Computed values

monoclinic HfO2 [P21/c], La on Hf's site next to Zr on Hf's site, charge +1, spin 1, about C1 symmetry, nucleus: Hf with 7 O at 2.02 to 2.45 Å, 5.06 Å from the atom with the most spin
functional: PBEsol on HSE06 geometries
remark: the isotropic part lacks core polarization
isotropic ¹⁷⁷Hf hyperfine coupling a: -7.46 MHz
axial ¹⁷⁷Hf hyperfine coupling b (A∥ = a + 2b): -0.36 MHz

θ-Al2O3 [C2/m], Hf on Al's site next to Si on Al's site, charge -1, spin 1/2, on the Al site with 4 O at a mean 1.77 Å and the Al site with 6 O at a mean 1.93 Å, about Cs symmetry, nucleus: Hf with 6 O at 2.03 to 2.35 Å, part of the defect and with the most spin
functional: r2SCAN on HSE06 geometries
remark: hardly checked against measurements for such a metal; the orbital term is left out, and may be large; the isotropic part lacks core polarization
isotropic ¹⁷⁷Hf hyperfine coupling a: 52.2 MHz
axial ¹⁷⁷Hf hyperfine coupling b (A∥ = a + 2b): 10.5 MHz

HfZrO4 [Pc], La–F complex (La_Hf–F_O), polar orthorhombic phase, Hf and Zr in alternate (001) planes, charge -1, spin 1/2, on the O site with 1 Hf and 2 Zr at a mean 2.11 Å, about C1 symmetry, nucleus: Hf with 7 O at 2.05 to 2.25 Å, 3.21 Å from the atom with the most spin
functional: r2SCAN on HSE06 geometries
remark: hardly checked against measurements for such a metal; the isotropic part lacks core polarization
isotropic ¹⁷⁷Hf hyperfine coupling a: -12.2 MHz
axial ¹⁷⁷Hf hyperfine coupling b (A∥ = a + 2b): 3.55 MHz

β-Si3N4 [P63/m], Hf–Hf complex (Hf_Si–Hf_Si), charge -1, spin 1/2, about C1 symmetry, nucleus: Hf with 5 N at 1.98 to 2.79 Å, part of the defect and with the most spin, mean of 2 alike
functional: HSE
remark: hardly checked against measurements for such a metal; the orbital term is left out, and may be large; the isotropic part lacks core polarization
isotropic ¹⁷⁷Hf hyperfine coupling a: 36.8 MHz
axial ¹⁷⁷Hf hyperfine coupling b (A∥ = a + 2b): 16.3 MHz

hafnon (HfSiO4), vacancy–Ti complex (V_Si–Ti_Hf), charge -3, spin 1/2, about Cs symmetry, nucleus: Hf with 8 O at 2.05 to 2.27 Å, 2.05 Å from the atom with the most spin
functional: DD-PBE0 on HSE06 geometries
remark: the isotropic part lacks core polarization
isotropic ¹⁷⁷Hf hyperfine coupling a: -9.63 MHz
axial ¹⁷⁷Hf hyperfine coupling b (A∥ = a + 2b): 2.49 MHz

α-quartz GeO2 [P3121], F on O's site next to Hf on Ge's site, charge 0, spin 1/2, about C1 symmetry, nucleus: Hf with 3 O at 1.90 to 1.93 Å and 1 F at 1.97 Å, part of the defect, 3.17 Å from the atom with the most spin
functional: r2SCAN on HSE06 geometries
remark: this charge is never the stable one; the isotropic part lacks core polarization
isotropic ¹⁷⁷Hf hyperfine coupling a: 41.9 MHz
axial ¹⁷⁷Hf hyperfine coupling b (A∥ = a + 2b): 4.93 MHz

A-La2O3, vacancy–Hf complex (V_La–Hf_La), charge -3, spin 1/2, about C1 symmetry, nucleus: Hf with 5 O at 1.99 to 2.13 Å, part of the defect, 4.05 Å from the atom with the most spin
functional: HSE
remark: not fully relaxed; probably depends on the cell's size; the isotropic part lacks core polarization
isotropic ¹⁷⁷Hf hyperfine coupling a: 22.4 MHz
axial ¹⁷⁷Hf hyperfine coupling b (A∥ = a + 2b): 0.19 MHz